Calculations on NiSbSn (space group R-3m) with HSE06 hybrid DFT yield a calculated band gap of 0.00 eV.
Calculations on Li7Mg5Ni4Ag2 (space group Cm) (-1% biaxial strain in the (001) plane) with HSEsol yield an electronic DOS in a window of about ±0.4 eV centered on the Fermi energy of 0.314 states/eV per atom.
Calculations on Ge3H12AlN (space group R3m, no. 160) with DFT-LDA (remark: doubtful) yield a conduction-band effective mass of 0.77 mₑ.
Calculations on alpha-O (space group C2/m) (started as C2/m) with HSE06+D3(BJ) yield a calculated band gap of 4.66 eV.
With HSE06 hybrid DFT, we obtain for FeBi2F8 (space group C2/m, no. 12) (biaxial ε_∥ = +1.5%, (001) plane) a maximum atom-resolved spin moment of 3.604 Bohr magnetons, a strain energy per atom of 2.293 meV/atom and a mean biaxial stress (tension positive) of 1.620 GPa.
Calculations on MoNi5 (space group P-62m) (at 5 GPa) with EAM (force field) yield a mean atomic volume of 11.3 Å³/atom.
With HSE06 hybrid DFT, we obtain for Sr2CoO2ClI (space group I4mm, no. 107) (remark: doubtful) a calculated band gap of 1.78 eV.
Calculations on C10H8N6 (space group P21/c, no. 14) (shear strain of +2.25% between the [100] and [010] directions) with HSE06+D3 yield a ⟨d_NN⟩ of 1.158 angstrom, a shortest bond length from C to its first coordination sphere of 1.076 angstrom and a longest center-to-vertex distance in the C coordination polyhedron of 1.445 angstrom.